Simulation summary

PET-OMat-S (machine-learned potential) gives the neutral Fe vacancy in strontium iron arsenide (SrFe₂As₂) [I4/mmm] (25-atom cell, chemical potentials of the pure elements) a formation energy E_f of 0.2 eV.
LDA gives a neutral As vacancy (next to 1 Al and 3 Ga) in Ga2AlAs3 [Cm] (30-atom cell, from the pure elements) (remark: doubtful: it includes the strain energy of another functional's geometry) a formation energy E_f of 3.8 eV.
PBE gives neutral antisite Fe on the Li sublattice in dilithium iron tetrachloride (Li₂FeCl₄) [Cmmm] (28-atom cell, chemical potentials of the pure elements) (remark: doubtful: it includes the strain energy of another functional's geometry) a formation energy E_f of 3.4 eV.
PBE predicts that the neutral Pb vacancy (next to 5 S and 1 Se) in ordered PbS₀.₈Se₀.₂ [C2/m] (30-atom cell, chemical potentials of the pure elements) (remark: doubtful) has a formation energy E_f of 2.0 eV.
PBE gives a neutral S vacancy (site 4 of 7) in NbW3S7Se [P3m1] (36-atom cell, from the pure elements) (remark: doubtful: it includes the strain energy of another functional's geometry) a formation energy E_f of 2.3 eV.
PBE gives the neutral Re vacancy in Re₂C [P6₃/mmc] (24-atom host supercell, C-rich regime) a formation energy E_f of 4.4 eV.
PBEsol predicts that neutral antisite Ba on the Mo sublattice in cubic perovskite BaMoO₃ (35-atom cell, chemical potentials of the pure elements) has a formation energy E_f of 2.4 eV.
PBE gives the neutral Ga vacancy in spinel zinc gallium oxide (28-atom cell, chemical potentials of the pure elements) a formation energy E_f of 8.6 eV.
vdW-DF-cx predicts that the neutral Sn vacancy in ordered Sn₀.₂₅Ge₀.₁₂₅Si₀.₆₂₅ [Cmm2] (32-atom cell, chemical potentials of the pure elements) (remark: doubtful: it includes the strain energy of another functional's geometry) has a formation energy E_f of 1.9 eV.
optB88-vdW predicts that the neutral N vacancy in molybdenum mononitride (MoN) [P6₃/mmc] (Mo-rich chemical potentials, 32 atoms per supercell, biaxial ε∥ = -0.8% in (0001)) (remark: doubtful: it includes the strain energy of another functional's geometry) has a formation energy E_f of 0.3 eV.
PET-OMat-S (machine-learned potential) predicts that the neutral Pd vacancy in Mn₂IrPd [C2/m] (32-atom cell, chemical potentials of the pure elements) has a formation energy E_f of 1.9 eV.
PBEsol gives a neutral Si vacancy (site 2 of 5) in SnSi7 [Cmm2] (24-atom cell, Sn-rich) a formation energy E_f of 2.1 eV.
PBEsol+D3(BJ) gives neutral antisite Ga on the P sublattice (site 2 of 3) in In₄GaP₃As₂ [Cm] (30-atom cell, chemical potentials of the pure elements) (remark: doubtful: it includes the strain energy of another functional's geometry) a formation energy E_f of 2.1 eV.
revTPSS gives a neutral Y-on-Ta antisite (site 2 of 2) in LaYTa2O8 [P2] (24-atom cell, from the pure elements) (remark: doubtful: it includes the strain energy of another functional's geometry) a formation energy E_f of 4.0 eV.
PBE+D3(BJ) gives a neutral Sn vacancy in TaSnSe4 [P2/m] (24-atom cell, from the pure elements) a formation energy E_f of 2.0 eV.
LDA gives the neutral Ti vacancy in TiSSe [P3m1] (27-atom cell, chemical potentials of the pure elements) (remark: doubtful: it includes the strain energy of another functional's geometry) a formation energy E_f of 6.1 eV.
MACE-MPA-0 (machine-learned potential) predicts that a neutral Zr vacancy in ZrTiN2 [P4/mmm] (32-atom cell, from the pure elements) has a formation energy E_f of 3.4 eV.
PET-OMat-S (machine-learned potential) gives the neutral Sr vacancy in ordered Ba₀.₇₅Sr₀.₂₅ [Fm-3m] (32-atom host supercell, Ba-rich regime) a formation energy E_f of 0.8 eV.
PBEsol predicts that the neutral O vacancy (site 3 of 4) in La₂ReO₅ [P4/n] (32-atom cell, chemical potentials of the pure elements) has a formation energy E_f of 4.9 eV.
MACE-MPA-0 (machine-learned potential) gives the neutral O vacancy (site 2 of 4) in Sn₂GeSiO₈ [Cmm2] (24-atom cell, chemical potentials of the pure elements) a formation energy E_f of 4.2 eV.
SevenNet-0 (machine-learned potential) predicts that the neutral Hf vacancy in HfNbN₂ [P3m1] (36-atom cell, chemical potentials of the pure elements) has a formation energy E_f of 2.4 eV.
PET-OMat-S (machine-learned potential) predicts that the neutral Li vacancy in anhydrous lithium hydroxide (LiOH) [P4/nmm] (48-atom cell, chemical potentials of the pure elements) (remark: doubtful: it includes the strain energy of another functional's geometry) has a formation energy E_f of 3.3 eV.
PET-OMAD-S (machine-learned potential) predicts that the neutral Se vacancy (site 1 of 4) in TaWMo₂Se₈ [Pmm2] (24-atom cell, chemical potentials of the pure elements) (remark: doubtful: it includes the strain energy of another functional's geometry) has a formation energy E_f of 3.1 eV.
r²SCAN predicts that neutral Li at an interstitial site in rosiaite-type strontium metaantimonate (27-atom cell, chemical potentials of the pure elements) has a formation energy E_f of -0.4 eV.
MACE-MPA-0 (machine-learned potential) gives a neutral Te vacancy in trigonal tellurium (27-atom cell, chemical potentials of the pure elements) (remark: doubtful: it relaxed to a cell whose proportions differ from the given one's by over 8%) a formation energy E_f of 0.2 eV. Experiment gives Te (P3121) a vacancy formation energy of 0.8 eV (single crystal, approximate, from quenched-in acceptor concentration attributed to vacancies, quenching).
rVV10 gives the neutral Cl vacancy in rhombohedral chromic chloride (32-atom host supercell, Cr-rich regime) a formation energy E_f of 1.2 eV.
PBE gives neutral N at an interstitial site in fluorite-type cobalt disilicide (24-atom host supercell, Si-rich regime) a formation energy E_f of 1.6 eV.
PBEsol predicts that neutral antisite Mo on the Cr sublattice in MoCrC₂ [P-3m1] (36-atom cell, chemical potentials of the pure elements) has a formation energy E_f of 0.2 eV.
PBE gives the neutral Ti self-interstitial in tetragonal lead(II) titanate [P4mm] (30-atom cell, chemical potentials of the pure elements) a formation energy E_f of 0.8 eV.
MACE-MPA-0 (machine-learned potential) predicts that neutral B at an interstitial site in α-niobium hemicarbide [Pnma] (24-atom host supercell, C-rich regime) has a formation energy E_f of -0.5 eV.
PBEsol predicts that a neutral O vacancy (site 3 of 3) in BaSr4O5 [Immm] (30-atom cell, from the pure elements) has a formation energy E_f of 6.4 eV.
PET-OMAD-S (machine-learned potential) predicts that neutral antisite In on the Bi sublattice in InGaAsBi [Pmm2] (+2.4% biaxial strain in the (100) plane ({100} in the parent tetragonal cell), 32-atom supercell, referenced to the pure elements) has a formation energy E_f of -0.1 eV.